{"compound": "AgO2Rb5Te", "space_group": "P4/mmm, tetragonal", "method": "HISS", "remark": "without LO-TO splitting", "highest Γ-point phonon frequency [1/cm]": 532}
{"compound": "SrAu2O2", "space_group": "I41/amd", "method": "DFT (PBEsol)", "remark": "without LO-TO splitting", "highest Γ-point phonon frequency [1/cm]": 560}
{"compound": "N4Nb3Ru", "space_group": "P-3m1, trigonal", "method": "PET-MAD-S 1.6 (machine-learned potential)", "remark": "without LO-TO splitting", "highest Γ-point phonon frequency [1/cm]": 659}
{"compound": "MgSiZn", "space_group": "P-62m, hexagonal", "method": "PET-OMAD-S (machine-learned potential)", "remark": "without LO-TO splitting", "highest Γ-point phonon frequency [1/cm]": 266}
{"compound": "MoSi2-type PdZr2", "space_group": "I4/mmm, tetragonal", "method": "PET-OMat-S (machine-learned potential)", "remark": "without LO-TO splitting", "highest Γ-point phonon frequency [1/cm]": 213}
{"compound": "MgCu2SiS4", "space_group": "Pmn21", "system": "+1% biaxial strain in the (001) plane", "method": "r2SCAN meta-GGA", "remark": "without LO-TO splitting", "highest Γ-point phonon frequency [1/cm]": 509}
{"compound": "BrClILi3", "space_group": "Cc, monoclinic", "system": "(100)-plane biaxial strain: +0.75%", "method": "DFT (PBEsol)", "remark": "without LO-TO splitting", "highest Γ-point phonon frequency [1/cm]": 366}
{"compound": "CaGe2NiRh", "space_group": "I-4m2, tetragonal", "method": "DFT (PBEsol)", "remark": "without LO-TO splitting", "highest Γ-point phonon frequency [1/cm]": 271}
{"compound": "LaY3Sb2Se2", "space_group": "Pm", "system": "-1.5% biaxial strain in the (100) plane", "method": "PET-OMAD-S (machine-learned potential)", "remark": "without LO-TO splitting", "highest Γ-point phonon frequency [1/cm]": 192}
{"compound": "Ge4SSeTe2", "space_group": "R-3m, rhombohedral", "method": "PET-MAD-S 1.6 (machine-learned potential)", "remark": "without LO-TO splitting", "highest Γ-point phonon frequency [1/cm]": 232}
{"compound": "Hf3SnO8", "space_group": "P-43m", "method": "DFT (PBEsol)", "remark": "without LO-TO splitting", "highest Γ-point phonon frequency [1/cm]": 709}
{"compound": "L12 MnNi3", "space_group": "Pm-3m, cubic", "system": "uniaxial strain ∥ [110]: +2%, transverse dimensions constant", "method": "HSE06 hybrid DFT", "remark": "without LO-TO splitting", "highest Γ-point phonon frequency [1/cm]": 281}